HSE06 predicts that a complex of a substitutional C impurity at the N site and a substitutional Ge impurity at the Al site (C_N–Ge_Al) in wurtzite AlN (P6_3mc) (charge -1, spin 1/2, about Cs symmetry, nucleus: Al with 4 N at 1.87 to 1.91 Å, 2.95 Å from the atom with the most spin, mean of 2 alike) (remark: this charge is never the stable one) has a quadrupole coupling eQVzz/h of ²⁷Al of -3.58 MHz, a field-gradient asymmetry η of 0.37, a net spin on the atom (in its Voronoi cell) of 0.032 electrons, a net s spin on the atom (in its PAW sphere) of -0.001 electrons and a net d spin on the atom (in its PAW sphere) of 0.003 electrons. PBEsol on HSE06 geometries predicts that a complex of a substitutional C impurity at the O site and a substitutional Ga impurity at the Al site (C_O–Ga_Al) in alpha-Al2O3 (charge +1, spin 1/2, about C1 symmetry, nucleus: Al with 6 O at 1.81 to 2.00 Å, 2.93 Å from the atom with the most spin) (remark: this charge is never the stable one) has a quadrupole coupling eQVzz/h of ²⁷Al of 5.80 MHz and a net spin on the atom (in its Voronoi cell) of 0.007 electrons.